| formula | symmetry | method | mean atomic volume [Å³ per atom] |
|---|---|---|---|
| tetragonal PrOF | #129 | HSE | 13 |
| triclinic Zn<sub>2</sub>Cd<sub>3</sub>HgO<sub>6</sub> | #1 | MACE-MPA-0+D3(BJ) (machine-learned potential) | 15 |